crystal	system	functional	remark	energy of the segregated solute minus that of the solute on a substitutional site in bulk Ru [eV]
Mn at the (11-24)[1-100] symmetric tilt grain boundary in hcp Ru	substituting for Ru 1.2 Å from the boundary plane, one solute atom per 0.65 nm²	r2SCAN meta-GGA	this method missed its lab check	-0.28
Pt at the coincidence interface of Ru(0001) with β-Si3N4(0001)	substituting on the most open Ru site, one solute atom per 1.58 nm², matched at 25:3 surface cells, rotated by 30°, Si3N4 strained by 2.6% and 2.6%	r2SCAN meta-GGA	not checked against measurements; an idealized interface, with no sites tried inside the Si3N4	-0.43
Zr segregant at the Ti-terminated Ru(0001)/TiN(111) coincidence interface	substituting at the Ru site of greatest compression, areal density one solute per 1.01 nm², 16:13 cell matching, rotation angle 13.9°, TiN in-plane strains of 0.3% and 0.3%	r2SCAN meta-GGA	not checked against measurements; an idealized interface, with no sites tried inside the TiN	-0.08
interfacial Ge at coincident Ru(0001)/3C-SiC(111) (Si-terminated)	substituting at the Ru site of greatest compression, areal density one solute per 0.76 nm², 4:3 cell matching, rotation angle 30°, SiC in-plane strains of 1.4% and 1.4%	r2SCAN meta-GGA	not checked against measurements; an idealized interface, with no sites tried inside the SiC	0.12